First-principles data

Formula  Symmetry  System  Functional  Result
CaCuTeF  P4/nmm  -1.5% biaxial strain in the (001) plane  PBEsol+SOC  energy relative to the unstrained cell 2.572 meV/atom; mean in-plane stress, positive in tension -1.537 GPa
hexagonal tantalum diboride  -  +1.2% biaxial strain in the (10-10) plane  PET-MAD-S 1.6 (machine-learned potential)  energy relative to the unstrained cell 4.182 meV/atom; mean in-plane stress, positive in tension 6.127 GPa
Al₂NP  P3m1  -0.8% biaxial strain in the (11-20) plane  PET-OMat-S (machine-learned potential)  energy relative to the unstrained cell 1.448 meV/atom; mean in-plane stress, positive in tension -1.924 GPa
InAl₂P₂Sb  P3m1  +2.4% biaxial strain in the (0001) plane  DFT (r2SCAN)  energy relative to the unstrained cell 11.59 meV/atom; mean in-plane stress, positive in tension 3.057 GPa
6H-silicon carbide  P6₃mc  +2.4% biaxial strain in the (0001) plane  DFT (PBEsol)  energy relative to the unstrained cell 20.90 meV/atom; mean in-plane stress, positive in tension 12.93 GPa
MgGeN2  R3m  +3% biaxial strain in the (10-10) plane  DFT (r2SCAN)  energy relative to the unstrained cell 18.19 meV/atom; mean in-plane stress, positive in tension 7.975 GPa
silica  Ibam  -3.6% biaxial strain in the (010) plane  PET-OMat-S (machine-learned potential)  energy relative to the unstrained cell 9.430 meV/atom; mean in-plane stress, positive in tension -3.331 GPa
Sr₃PbO₄  Amm2  +3% biaxial strain in the (100) plane  DFT (PBEsol)  energy relative to the unstrained cell 14.46 meV/atom; mean in-plane stress, positive in tension 4.152 GPa
Ca₃Al₂Te₆  R3  -1% biaxial strain in the (0001) plane  DFT (PBEsol)  energy relative to the unstrained cell 1.178 meV/atom; mean in-plane stress, positive in tension -0.527 GPa
Y6Ge3Se2S  C2/m  +0.75% biaxial strain in the (001) plane  SevenNet-l3i5 (machine-learned potential)  energy relative to the unstrained cell 0.713 meV/atom; mean in-plane stress, positive in tension 0.601 GPa
HgZn₃S₂Se₂  Pm  +2% uniaxial strain along [100]  SOGGA  energy relative to the unstrained cell 2.631 meV/atom; uniaxial stress, positive in tension 1.992 GPa
palladium tetrafluoride  Fdd2  +0.8% biaxial strain in the (001) plane  optB88-vdW  energy relative to the unstrained cell 0.212 meV/atom; mean in-plane stress, positive in tension 0.874 GPa
MoN2  P63/mmc  +2.4% uniaxial strain along [1-100]  optB86b-vdW  energy relative to the unstrained cell 7.097 meV/atom; uniaxial stress, positive in tension 10.31 GPa
InGa₂BP₄  R3m  -0.5% biaxial strain in the (0001) plane  DFT-LDA  energy relative to the unstrained cell 0.549 meV/atom; mean in-plane stress, positive in tension -0.952 GPa
Mg₆TiO₈  Fm3̄m  -1.5% uniaxial strain along [001]  rigid-ion Morse (force field)  energy relative to the unstrained cell 1.318 meV/atom; uniaxial stress, positive in tension -2.775 GPa
Mg₃Te₂S  Cc  +1.5% biaxial strain in the (001) plane  PET-MAD-S 1.6 (machine-learned potential)  energy relative to the unstrained cell 3.216 meV/atom; mean in-plane stress, positive in tension 1.160 GPa